1. CeH2I3 in P-1: r²SCAN+rVV10 electron density-of-states effective mass 18 mₑ, effective density of states in the conduction band at 300 K 1.9e+21 cm^-3, energy offset of the next same-spin conduction band 0.04 eV, energy separation to the opposite-spin conduction band minimum 0.57 eV, hole density-of-states effective mass 15 mₑ, NV (300 K) 1.4e+21 cm^-3
2. NaGeAs₃ in P2₁/m, No. 11: r²SCAN+rVV10 electron density-of-states effective mass 0.31 mₑ, effective density of states in the conduction band at 300 K 4.4e+18 cm^-3, splitting between the lowest and second-lowest conduction bands 0.18 eV, hole eff. mass 0.46 mₑ, hole density-of-states effective mass 1.9 mₑ, NV (300 K) 6.5e+19 cm^-3
3. Rb2Re3Se6 in C2/c: r²SCAN+rVV10 electron density-of-states effective mass 2.1 mₑ, effective density of states in the conduction band at 300 K 7.6e+19 cm^-3, splitting between the lowest and second-lowest conduction bands 0.18 eV, hole eff. mass 1.5 mₑ, hole density-of-states effective mass 2.1 mₑ, NV (300 K) 7.7e+19 cm^-3
4. Ba₂ScNpO₆ in Fm3̄m, No. 225: r2SCAN meta-GGA electron density-of-states effective mass 23 mₑ, effective density of states in the conduction band at 300 K 2.7e+21 cm^-3, energy offset of the next same-spin conduction band 0.00 eV, hole eff. mass 4.2 mₑ, hole density-of-states effective mass 4.6 mₑ, NV (300 K) 2.4e+20 cm^-3